Simulation summary

According to HISS, a (1 0 0)-oriented surface of cesium tetrachloroaluminate (CsAlCl4) (space group Pnma) (11.6-Å-thick slab) has an E_vac − E_CBM of 1.39 eV.
At the HISS level, the K2PbSSe (0 1 0) surface (space group P21/m) (10.8-Å-thick slab) shows an E_vac − E_CBM of 2.28 eV.
At the LDA level, the Ag2SnSe3 (0 1 0) surface (space group Fdd2) (12.8-Å-thick slab) shows an E_vac − E_CBM of 4.98 eV.
According to r²SCAN+D4, an isolated sheet of BiSbSe2Te (space group R3m) (2-layer) has an E_vac − E_CBM of 4.70 eV.
At the MS-PBEl level, the LiScSi2O6 (0 0 1) surface (space group C2/c) (10.1-Å-thick slab) shows an E_vac − E_CBM of 2.45 eV.
According to LDA, the ordered Ga0.8Al0.2P0.6Sb0.4 (0 1 0) surface (space group Cm) (6.1-Å-thick slab) has an E_vac − E_CBM of 5.02 eV.
At the vdW-DF2 level, the (11-20) surface of Cd2ZnS2Te (space group P3m1) (6.2 Å film) shows an E_vac − E_CBM of 4.50 eV.
At the LDA level, the (100) surface of Ca4PbTe5 (space group I4/mmm) (9.0 Å film) shows an E_vac − E_CBM of 3.62 eV.